Computed values

Calculations on KCdCO3F [No. 187] with LDA yield an energy of formation of -2.0 eV per atom. Calculations on HfGeSi2O8 [No. 82] with GGA-PBEsol yield an energy of formation of -2.6 eV per atom. Calculations on RbSn2P3O12 [No. 148] with PBEsol+D3 (remark: doubtful: it includes the strain energy of another functional's geometry) yield an energy of formation of -2.1 eV per atom. With PBE+U, we obtain for Ag4Cr2O5 [Fddd] an energy of formation of -1.0 eV per atom. With PBE+U, we obtain for Na3Mn2Ag2O6 [No. 162] an energy of formation of -1.3 eV per atom. With SevenNet-0+D3(BJ) (machine-learned potential), we obtain for Al2PSb [No. 46] an energy of formation of -0.3 eV per atom. With PET-OMAD-S (machine-learned potential), we obtain for TaWGeSi3 [No. 38] an energy of formation of -0.4 eV per atom. With WC, we obtain for FePbGeTaO6 [No. 216] an energy of formation of -1.7 eV per atom. Calculations on MoReSe4 [No. 187] with MACE-MPA-0 (machine-learned potential) (remark: doubtful: it includes the strain energy of another functional's geometry) yield an energy of formation of -0.4 eV per atom. Calculations on Rh4SiAs [No. 166] with LDA (remark: doubtful: it includes the strain energy of another functional's geometry) yield an energy of formation of -0.5 eV per atom. Calculations on VNiSb [F-43m] with SevenNet-l3i5 (machine-learned potential) yield an energy of formation of -0.1 eV per atom. With AM05, we obtain for GaVO4 [No. 65] (remark: doubtful: it includes the strain energy of another functional's geometry) an energy of formation of -2.2 eV per atom. Calculations on AgScF4 [No. 166] with LDA yield an energy of formation of -3.1 eV per atom. With PET-MAD-S 1.6 (machine-learned potential), we obtain for Sn4SSe3 [P4/mmm] an energy of formation of -0.4 eV per atom. Calculations on Pt2Re2SeTe7 [No. 156] with rVV10 yield an energy of formation of 0.1 eV per atom. As measured, La2O3 (P-3m1) has a formation enthalpy of -428.5 kcal/mol (298 K). With MACE-MPA-0 (machine-learned potential), we obtain for B-La2O3 an energy of formation of -3.6 eV per atom.